Calculated properties

## zinc titanium fluoride ZnTiF₆ [Fm-3m], -1.5% biaxial strain in the (001) plane
r2SCAN results
density ρ: 3.313 g/cm^3
mean distance to the closest neighbouring atom: 1.872 Å
minimum distance from F to its nearest neighbors: 1.855 Å
d_max from F to its first coordination shell: 2.036 Å
perpendicular strain ε⊥ along the (001) normal: 0.646 %

## LiScCl4 [P2/m]
HSE06+D3 results
density ρ: 2.287 g/cm^3
mean distance to the closest neighbouring atom: 2.480 Å
a-axis length: 6.292 Å
cell parameter along the b axis: 3.691 Å
lattice parameter c: 6.387 Å
conventional unit cell angle β: 108.6 deg

## intermetallic TaAu₂Al [P6₃/mmc]
r2SCAN results
density ρ: 14.28 g/cm^3
mean distance to the closest neighbouring atom: 2.687 Å
a-axis length: 4.351 Å
lattice parameter c: 8.537 Å
avg. NN distance at the Ta site (8 neighbors): 2.868 Å

## SiGeO4 [P21212]
r2SCAN results
density ρ: 5.446 g/cm^3
mean distance to the closest neighbouring atom: 1.801 Å
a-axis length: 4.185 Å
cell parameter along the b axis: 4.628 Å
lattice parameter c: 5.187 Å
avg. NN distance at the Si site (6 neighbors): 1.801 Å

## barium lutetium oxide Ba₃Lu₂O₆ [I4/mmm]
r2SCAN results
density ρ: 7.201 g/cm^3
mean distance to the closest neighbouring atom: 2.264 Å
a-axis length: 4.296 Å
lattice parameter c: 21.44 Å
avg. NN distance at the Lu site (5 neighbors): 2.158 Å

## In₃PAs₂ [Imm2]
r2SCAN results
density ρ: 5.278 g/cm^3
mean distance to the closest neighbouring atom: 2.589 Å
a-axis length: 4.273 Å
cell parameter along the b axis: 12.81 Å
lattice parameter c: 6.036 Å
avg. NN distance at the In site (4 neighbors): 2.616 Å

## calcium aluminum selenide CaAl₂Se₄ [I-42m]
r2SCAN results
density ρ: 3.396 g/cm^3
mean distance to the closest neighbouring atom: 2.467 Å
a-axis length: 5.450 Å
lattice parameter c: 13.50 Å
avg. NN distance at the Ca site (4 neighbors): 2.832 Å

## ZrCuAl2 [P4/mmm]
r2SCAN results
density ρ: 5.345 g/cm^3
mean distance to the closest neighbouring atom: 2.831 Å
a-axis length: 4.046 Å
lattice parameter c: 3.962 Å
avg. NN distance at the Zr site (12 neighbors): 2.841 Å

## CsRbK2Se2 [P4mm]
r2SCAN results
density ρ: 3.245 g/cm^3
mean distance to the closest neighbouring atom: 3.332 Å
a-axis length: 5.226 Å
lattice parameter c: 8.517 Å
avg. NN distance at the K site (4 neighbors): 3.262 Å

## ZrIrGe [P-6m2]
r2SCAN results
density ρ: 11.75 g/cm^3
mean distance to the closest neighbouring atom: 2.655 Å
a-axis length: 4.350 Å
lattice parameter c: 3.071 Å
avg. NN distance at the Zr site (14 neighbors): 2.962 Å

## MgYNO [P4/mmm]
r2SCAN results
density ρ: 4.691 g/cm^3
mean distance to the closest neighbouring atom: 2.257 Å
a-axis length: 3.351 Å
lattice parameter c: 4.515 Å
avg. NN distance at the Y site (6 neighbors): 2.332 Å

## aluminum indium phosphide AlIn₃P₄ [Cm]
r2SCAN results
density ρ: 4.231 g/cm^3
mean distance to the closest neighbouring atom: 2.461 Å
a-axis length: 15.18 Å
cell parameter along the b axis: 4.087 Å
lattice parameter c: 7.078 Å
conventional unit cell angle β: 117.7 deg

## BaSr3H4N4 [Imm2]
r2SCAN results
density ρ: 4.021 g/cm^3
mean distance to the closest neighbouring atom: 1.514 Å
a-axis length: 5.314 Å
cell parameter along the b axis: 11.16 Å
lattice parameter c: 6.410 Å
average bond length from Sr to its 10 closest atoms: 2.780 Å

## HfVN2 [P-6]
PBEsol results
density ρ: 10.62 g/cm^3
mean distance to the closest neighbouring atom: 2.129 Å
a-axis length: 5.027 Å
lattice parameter c: 5.520 Å
avg. NN distance at the Hf site (6 neighbors): 2.218 Å

## intermetallic IrRhZnGa [F-43m], -1.5% biaxial strain in the (110) plane
r2SCAN results
density ρ: 13.49 g/cm^3
mean distance to the closest neighbouring atom: 2.556 Å
minimum distance from Ga to its nearest neighbors: 2.555 Å
d_max from Ga to its first coordination shell: 2.608 Å
perpendicular strain ε⊥ along the (110) normal: 1.238 %

## cesium potassium silver antimonide Cs₃KAg₂Sb₂ [Pm]
HSE06 results
density ρ: 4.513 g/cm^3
mean distance to the closest neighbouring atom: 3.272 Å
a-axis length: 6.900 Å
cell parameter along the b axis: 6.720 Å
lattice parameter c: 7.420 Å
conventional unit cell angle β: 106.4 deg